* BaCaCu2Si2 [P-3m1]: r2SCAN+SOC average volume per atom 22.5 A^3/atom